{"formula": "parallel bilayer of Bi2SeTe2 in AbCaB CaBcA stacking", "case": "sites lettered from the bottom, anions in capitals", "xc": "r²SCAN+rVV10", "remark": "not checked against measurements", "VBM relative to the vacuum level above (at 0.08 of the way from Γ to K) [eV]": -5.382, "VBM weight on layer 1 from the bottom [%]": 50, "VBM weight on layer 2 from the bottom [%]": 50, "zone-center conduction-band minimum (CBM) measured from the upper-surface vacuum level [eV]": -4.544, "CBM weight on layer 1 from the bottom [%]": 50, "CBM weight on layer 2 from the bottom [%]": 50}
{"formula": "P-InS/SnSe₂ with GaSe-type InS above SnSe₂, AbC AbbA stacking", "case": "sites lettered from the bottom, anions in capitals, strained to a common lattice", "xc": "optB86b-vdW", "remark": "not checked against measurements", "E_v vs. top-surface vacuum level [eV]": -6.156, "CB edge position vs. top vacuum level [eV]": -5.413}
{"formula": "two-layer stack of CdI₂-type ZnBr₂ atop PtSe₂ in antiparallel AbC BaC order", "case": "sites lettered from the bottom, anions in capitals, strained to a common lattice", "xc": "DFT-LDA", "remark": "not checked against measurements", "E_v vs. top-surface vacuum level [eV]": -5.732, "CB edge position vs. top vacuum level [eV]": -4.332}
{"formula": "a bilayer of ZrSSe (S-Zr-Se from the bottom) on GaSe in AbbA BaC stacking", "case": "sites lettered from the bottom, anions in capitals, strained to a common lattice", "xc": "DFT-LDA", "remark": "not checked against measurements", "E_v vs. top-surface vacuum level [eV]": -6.016, "CB edge position vs. top vacuum level [eV]": -5.465}
{"formula": "bilayer of GaSe-type In2SSe (S-In-In-Se from the bottom) in AbbA BccB stacking", "case": "sites lettered from the bottom, anions in capitals", "xc": "r²SCAN+rVV10", "remark": "not checked against measurements", "VBM relative to the vacuum level above (at 0.19 of the way from Γ to K) [eV]": -5.987, "VBM weight on layer 1 from the bottom [%]": 61, "VBM weight on layer 2 from the bottom [%]": 39, "zone-center conduction-band minimum (CBM) measured from the upper-surface vacuum level [eV]": -4.341, "CBM weight on layer 1 from the bottom [%]": 33, "CBM weight on layer 2 from the bottom [%]": 67}
{"formula": "monolayer of SnS-type Pb₂SeTe whose upper sublayer holds Pb and Se and whose lower sublayer holds Pb and Te", "case": "relaxed from a polar start", "xc": "r²SCAN+rVV10", "remark": "not checked against measurements", "E_VBM referred to the vacuum level above, on the Γ–X path at 0.89 of its length from Γ [eV]": -4.472, "conduction band minimum relative to the vacuum above (at 0.11 of the way from X to S) [eV]": -3.139}
{"formula": "bilayer of α-In2Se3-type Ga2Te3 (fourfold side down) in AbBcA BcCaB stacking", "case": "sites lettered from the bottom, anions in capitals", "xc": "r²SCAN+rVV10", "remark": "not checked against measurements; rough, as the gap is nearly or fully closed; a layer's own planes slip at some shifts, so it may keep its form only by symmetry", "valence-band maximum (VBM) aligned to the vacuum above the slab (at a fraction 0.30 of the Γ→M line) [eV]": -5.381, "VBM weight on layer 1 from the bottom [%]": 0.00, "VBM weight on layer 2 from the bottom [%]": 100, "vacuum-aligned CBM at M (top-side vacuum reference) [eV]": -5.379, "CBM weight on layer 1 from the bottom [%]": 87, "CBM weight on layer 2 from the bottom [%]": 13}
{"formula": "AbbA CbbC In₂SeTe homobilayer of GaSe-type layers, sequence Se-In-In-Te / Te-In-In-Se from the bottom up", "case": "sites lettered from the bottom, anions in capitals", "xc": "DFT-LDA", "remark": "not checked against measurements", "E_v vs. top-surface vacuum level [eV]": -5.563, "CB edge position vs. top vacuum level [eV]": -4.785}
{"formula": "PtSSe stacked AbC AcB on a HfS₂ layer, its Se side down and S side up (Se-Pt-S)", "case": "sites lettered from the bottom, anions in capitals, strained to a common lattice", "xc": "HSE06 on r²SCAN+rVV10 geometries", "remark": "not checked against measurements", "E_VBM(Γ) − E_vac (top side) [eV]": -6.977, "VBM weight on layer 1 from the bottom [%]": 0.00, "VBM weight on layer 2 from the bottom [%]": 100, "vacuum-aligned CBM at M (top-side vacuum reference) [eV]": -5.754, "CBM weight on layer 1 from the bottom [%]": 100, "CBM weight on layer 2 from the bottom [%]": 0.00}
{"formula": "AbC AcB-stacked antiparallel bilayer CaI₂", "case": "sites lettered from the bottom, anions in capitals", "xc": "rev-vdW-DF2 with spin-orbit coupling", "remark": "not checked against measurements", "E_VBM(Γ) − E_vac (top side) [eV]": -6.424, "VBM weight on layer 1 from the bottom [%]": 46, "VBM weight on layer 2 from the bottom [%]": 54, "vacuum-aligned CBM at M (top-side vacuum reference) [eV]": -3.084, "CBM weight on layer 1 from the bottom [%]": 58, "CBM weight on layer 2 from the bottom [%]": 42}
{"formula": "bilayer of PtSSe (Se-Pt-S from the bottom) on PtSSe (S-Pt-Se from the bottom) in AbC AbC stacking", "case": "sites lettered from the bottom, anions in capitals", "xc": "DFT-LDA", "remark": "not checked against measurements", "E_v vs. top-surface vacuum level [eV]": -5.811, "CB edge position vs. top vacuum level [eV]": -5.261}
{"formula": "an antiparallel bilayer of H-WTe2 on SnS2 in AbC BaB stacking", "case": "sites lettered from the bottom, anions in capitals, strained to a common lattice", "xc": "HSE06 on r²SCAN+rVV10 geometries", "remark": "not checked against measurements; rough, as the gap is nearly or fully closed", "E_VBM(K) − E_vac (top side) [eV]": -5.056, "VBM weight on layer 1 from the bottom [%]": 0.00, "VBM weight on layer 2 from the bottom [%]": 100, "vacuum-aligned CBM at M (top-side vacuum reference) [eV]": -4.909, "CBM weight on layer 1 from the bottom [%]": 99, "CBM weight on layer 2 from the bottom [%]": 1}
{"formula": "6-layer stack of WSe₂ in AbA BcB CaC AbA CaC BcB stacking", "case": "sites lettered from the bottom, anions in capitals", "xc": "optB86b-vdW", "remark": "not checked against measurements", "E_v vs. top-surface vacuum level [eV]": -4.978, "CB edge position vs. top vacuum level [eV]": -3.934}
{"formula": "a bilayer of HfSSe (Se-Hf-S from the bottom) on HfSe2 in AbC BcA stacking", "case": "sites lettered from the bottom, anions in capitals, strained to a common lattice", "xc": "r²SCAN+rVV10", "remark": "not checked against measurements", "E_VBM(Γ) − E_vac (top side) [eV]": -5.742, "VBM weight on layer 1 from the bottom [%]": 99, "VBM weight on layer 2 from the bottom [%]": 1, "vacuum-aligned CBM at M (top-side vacuum reference) [eV]": -5.004, "CBM weight on layer 1 from the bottom [%]": 50, "CBM weight on layer 2 from the bottom [%]": 50}
{"formula": "a bilayer of GaSe-type Ga2SSe (S-Ga-Ga-Se from the bottom) on HfS2 in AbC AccA stacking", "case": "sites lettered from the bottom, anions in capitals, strained to a common lattice", "xc": "optB86b-vdW", "remark": "not checked against measurements", "E_v vs. top-surface vacuum level [eV]": -5.988, "CB edge position vs. top vacuum level [eV]": -5.012}
{"formula": "bilayer of MoSiGeN4 (N-Ge-N-Mo-N-Si-N from the bottom) on MoSiGeN4 (N-Si-N-Mo-N-Ge-N from the bottom) in AbBcBbA BcCaCcB stacking", "case": "sites lettered from the bottom, anions in capitals", "xc": "rev-vdW-DF2", "remark": "not checked against measurements", "E_v vs. top-surface vacuum level [eV]": -5.250, "CB edge position vs. top vacuum level [eV]": -4.060}
{"formula": "a CuInP2S6-type monolayer of CuBiP2S6", "case": "relaxed from a polar start, dipole pointing up", "xc": "DFT (r2SCAN)", "remark": "not checked against measurements; another form is lower than the polar one", "E_v vs. top-surface vacuum level [eV]": -6.068, "CB edge position vs. top vacuum level [eV]": -3.720}